Simulation summary

r²SCAN, harmonic gives pyrochlore Ho2Ge2O7 (element: Ho) a lowest optical phonon frequency ω_opt(Γ) in r2SCAN (< 0 if imaginary) of 59 cm-1, a highest optical phonon frequency at the Gamma point calculated with r2SCAN without LO/TO splitting of 763 cm-1, a r2SCAN minimum phonon frequency ω_min over cell-doubling modes (< 0 if imaginary) of 60 cm-1, a max. imag. phonon freq. (r2SCAN, listed as negative, 0 if none) of 0 cm-1, a highest lattice vibrational frequency from the r2SCAN meta-GGA of 788 cm-1 and an average phonon frequency ⟨ω⟩ calculated with r2SCAN of 383 cm-1. r²SCAN predicts that Zr2AgCd in #99 has a formation energy of -0.1 eV/atom. Boltzmann equation in r²SCAN predicts that BeSnAsP in #9 has an off-diagonal fraction κOD/κL at 300 K (BTE, r2SCAN) of 0.11 %, a κL,max/κL,min at 300 K (r2SCAN, BTE) of 1.11, a lowest principal lattice thermal conductivity at 300 K from the phonon Boltzmann equation with r2SCAN force constants of 26.40 W/mK, a r2SCAN Boltzmann-equation mean phonon linewidth relative to frequency at 300 K of 0.40 % and an avg. lattice thermal conductivity (LTC) at 300 K with the r2SCAN meta-GGA of 28.0 W/mK. Experimentally, AgGaSe2 (I-42d) has a thermal conductivity of 1.1 W/(m K) (single crystal, in the basal plane) and a thermal conductivity of 1 W/(m K) (single crystal, along c). r²SCAN predicts that chalcopyrite AgGaSe2 has a lattice thermal conductivity κa at 300 K from r2SCAN BTE calculations of 0.83 W/mK, a BTE-calculated b-direction phonon thermal conductivity κph at 300 K in r2SCAN of 0.83 W/mK, a r2SCAN BTE lattice thermal conductivity along c at 300 K of 0.75 W/mK, a phonon mean free path at 50% cumulative lattice thermal conductivity at 300 K (BTE, r2SCAN) of 8.2 nm, a lattice contribution to the thermal conductivity at 300 K (directional average, single isotope per element, r2SCAN + BTE) of 0.81 W/mK and a four-phonon scattering fraction for heat-carrying modes at 300 K from the Boltzmann transport equation with r2SCAN of 35.0 %. HSEsol gives SbO(AsO4) in #19 a formation energy of -1.4 eV/atom. r²SCAN predicts that AgMg2InSe4 in #8 has a crystallographic density Dx of 4.49 g cm⁻³, an energy relative to competing phases of 26 meV/atom and an energy of cohesion of 3.33 eV/atom. Boltzmann equation in r²SCAN+U predicts that MgNiO2 in P4/mmm (remark: without scattering by spins) has a lattice thermal conductivity anisotropy κ_max/κ_min at 300 K (r2SCAN+U, BTE) of 1.04, a r2SCAN+U BTE phonon thermal conductivity κph in the direction of poorest heat conduction at 300 K of 43.15 W/mK and a mean phonon thermal conductivity κph at 300 K calculated using r2SCAN with a Hubbard U correction of 44.3 W/mK. r²SCAN, on the structure from r²SCANh predicts that Cd2SnGeP4 in I-4 has an ion-clamped dielectric constant from the r2SCAN meta-GGA of 10.65. HSE predicts that Au2GeO3 in Cmc21 (temperature: 300) has a phonon thermal conductivity along c at 300 K from Boltzmann transport calculations with the HSE06 hybrid functional of 4.52 W/mK. Ziman's formula (on r²SCAN's electron-phonon coupling, with PBEsol's spin-orbit correction) predicts that Ca2ScPt7P3 in #119 has a phonon-limited (1/ρ)(dρ/dT) at T = 300 K of 0.367 % per K. r²SCAN gives Nb2Pd(1 0 1) surface in #139 an E_surf of 2.0 J/m2. linear response in r²SCAN gives Y2Cu2Si3 in #63 (spin-orbit: if heavy) an electron-phonon coupling strength from r²SCAN with any correction for spin-orbit interaction of 0.31. r²SCAN predicts that SrPd2Si2 in I4/mmm has a total magnetic moment per atom of 0.0 μ_B/atom. r²SCAN+rVV10 predicts that Mo5Cr11 in #6 has a K0 of 153 GPa. r²SCAN with the coupling to phonons gives Zr2Mo2C3 in #12 (spin-orbit: if heavy) a linear specific heat coefficient γel (r2SCAN, incl. any SOC correction) of 10.26 mJ/(mol K²). r²SCAN, for the best-conducting or the mean polarisation predicts that Ta5V in Cmmm (remark: above a zero of ε1 at 2.08 eV that is too damped to count) has a lowest plasmon resonance energy (max-conductivity or avg. polarization) of 21.91 eV. isotropic Eliashberg theory in r²SCAN predicts that Rh4GeAs3 in Pm has a superconducting critical temperature Tc (isotropic Migdal–Eliashberg, r2SCAN) of 1.8 K. HSE predicts that O'3-NaNiO2 in C2/m (remark: without scattering by spins) has a κL along a at 300 K (HSE06, BTE) of 11.59 W/mK, a lattice thermal conductivity κb at 300 K from HSE06 BTE calculations of 33.36 W/mK, a phonon thermal conductivity along c at 300 K from Boltzmann transport calculations with the HSE06 hybrid functional of 7.75 W/mK, an average lattice thermal conductivity without isotope scattering at 300 K from the Boltzmann transport equation using HSE06 of 17.82 W/mK and a lattice thermal conductivity (LTC) along the highest-LTC direction, HSE06-BTE, 300 K of 33.36 W/mK. r²SCAN0 predicts that Ba2ZnTeO6 in #225 has an atomic volume of 13 A^3/atom. Boltzmann equation in PET-MAD, on a structure that the potential relaxed and DFT didn't gives CdIn4Sb4S in R3m (temperature: 300) (remark: without scattering by electrons) a phononic thermal conductivity κph parallel to the crystallographic b axis at 300 K from the BTE with a machine learning potential (MLP) of 4.06 W/mK and a lattice thermal conductivity along the c axis at 300 K (BTE, MLIP) of 4.11 W/mK. r²SCAN predicts that MgIr2 in P63/mmc has a crystallographic density Dx of 14.03 g cm⁻³, an energy relative to competing phases of 19 meV/atom, an energy of cohesion of 5.62 eV/atom and a density of states at the Fermi level of 0.73 per eV per atom. r²SCAN gives KBaGdWO6(1 1 1) surface in #216 (remark: may be polar) an E_surf of 1.4 J/m2. r²SCAN, with independent particles predicts that Sc4Pb2C in #139 has a film k at 193 nm of 2.15 and a real part of the film's complex refractive index at 193 nm of 0.92. r²SCAN predicts that YRh3(0001) surface in #194 has a workfunction of 2.9 eV. r²SCAN gives Er2GeSi2(1 2 1) surface in #71 an E_surf of 1.1 J/m2. r²SCAN predicts that FeAl6(1 1 1) surface in #63 (without spin polarization) has an E_surf of 1.2 J/m2. r²SCAN predicts that Sr3As4 in Fdd2 (temperature: 900, carriers: holes, doping: 19) has a p-type power factor anisotropy at 900 K (AMSET, best-axis peak over worst-axis value at the same doping) of 4.3, a figure of merit zT at 900 K and optimal hole doping, using an assumed value of κl of 0.42, a hole deformation potential of 1.6 eV, an ion-clamped dielectric constant passed to AMSET of 9.6, a static dielectric constant used in AMSET of 15.9 and an effective energy of the polar optical phonons of 19 meV. HSE gives Er3B5O12 in Pmna (remark: 4f levels left out) a calculated energy band gap of 7.1 eV. Boltzmann equation in r²SCAN+U predicts that V2SiO4 in Fd-3m has a proportion of κ_lat due to intermode phonon tunnelling at 300 K (Boltzmann transport, r²SCAN+U) of 1.46 % and an average frequency-normalised phonon broadening at 300 K at the r2SCAN+U level of 0.6 %. r²SCAN gives Er2CoGe2 in #12 a formation energy of -0.8 eV/atom. GGA-PBEsol predicts that Ti3Nb in #225 has a K0 of 129 GPa. r²SCAN+rVV10, with independent particles gives Ni2MnGa in #139 a film k at 365 nm of 1.99 and a real part of the film's complex refractive index at 365 nm of 2.76.